H2PO4⁻-assisted hydrolysis of the Si–N bond in Si(NHSiH3)2F-NHSiH3 (a silicon nitride cluster model) in aqueous solution (associative attack at 1 molar etchant, with 3 more water molecules included explicitly) was studied in PBE0-D3(BJ)/SMD//B3LYP-D4 (remark: this method missed its lab check; the change with temperature is unreliable; ωB97M-V's Si-N barriers are far below those from measured etch rates), where its log10 of the Eyring rate per bond in s⁻¹ (80 °C, 1 mol/L of etchant) equals 4.9 and its log10 of the Eyring rate per bond in s⁻¹ (160 °C, 1 mol/L of etchant) equals 4.5.
Within LC-ωPBE-D3(BJ)/SMD//B3LYP-D4, the aqueous oxidation of the Si-Ge bond of SiH(SiH3)2-GeH3 (a cluster model of SiGe) by H2O2 (3 further explicit waters, etchant at 1 mol/L, multistep oxidation) (remark: this method missed its lab check; the change with temperature is unreliable; ωB97M-V's barriers for Ge and SiGe are far above those from measured etch rates) is found to have a log10 of the Eyring rate per bond in s⁻¹ (80 °C, 1 mol/L of etchant) of -11.8.
aqueous-phase Si–C scission by HF in the Si(CH2SiH3)2(OH)-CH2SiH3 cluster model of SiC or SiCO (dissociative route in 1 M etchant with 3 extra explicit solvent waters) was studied in PBE0-D3(BJ)/SMD//B3LYP-D4 (remark: this method missed its lab check; the change with temperature is unreliable), where its log10 of the Eyring rate per bond in s⁻¹ (80 °C, 1 mol/L of etchant) equals -10.2.
the aqueous cleavage of the Si-N bond of Si(NH2)2(OH)-NHSiH3 (a cluster model of silicon nitride) by NH2O⁻ (3 further explicit waters, etchant at 1 mol/L, associative path) was studied in PBE0-D3(BJ)/SMD//B3LYP-D4 (remark: this method missed its lab check; the change with temperature is unreliable; ωB97M-V's Si-N barriers are far below those from measured etch rates), where its log10 of the Eyring rate per bond in s⁻¹ (80 °C, 1 mol/L of etchant) equals 3.0.
aqueous Si–N bond cleavage by HF2⁻ at a Si(NH2)-NH corner site of the Si4(NH)6 cage model of silicon nitride (other corners H-terminated) (associative attack at 1 molar etchant, with 3 more water molecules included explicitly) was studied in LC-ωPBE-D3(BJ)/SMD//B3LYP-D4 (remark: this method missed its lab check; the change with temperature is unreliable; ωB97M-V's Si-N barriers are far below those from measured etch rates), where its log10 of the Eyring rate per bond in s⁻¹ (80 °C, 1 mol/L of etchant) equals 5.7.
the Si etch reaction in which OH⁻(aq) accompanied by N(CH3)4⁺(aq) cleaves the Si-Si bond of the model cluster Si(SiH3)2(OH)-SiH3 (reactants plus 3 explicit H2O, preformed etchant complex conc. 1 M, associative mechanism) was studied in ωB97M-V/C-PCM//B3LYP-D4 (remark: this method missed its lab check; the change with temperature is unreliable), where its log10 of the Eyring rate per bond in s⁻¹ (80 °C, 1 mol/L of preassociated etchant) equals 5.6.
the aqueous cleavage of the Si-O bond of Si(OH)3-OSO2OH (a cluster model of SiO2 in sulfuric acid) by OH⁻ (3 further explicit waters, etchant at 1 mol/L, associative path) was studied in r2SCAN-D4/SMD//B3LYP-D4 (remark: this method missed its lab check; the change with temperature is unreliable), where its log10 of the Eyring rate per bond in s⁻¹ (80 °C, 1 mol/L of etchant) equals 6.7.
the aqueous cleavage of the Si-F bond of SiH2(SiH3)-F (a cluster model of silicon after a halogen's etch) by OH⁻ (3 further explicit waters, etchant at 1 mol/L, associative path) was studied in ωB97M-V/C-PCM//B3LYP-D4 (remark: this method missed its lab check; the change with temperature is unreliable; rough, as its top isn't a saddle), where its log10 of the Eyring rate per bond in s⁻¹ (80 °C, 1 mol/L of etchant) equals 5.6.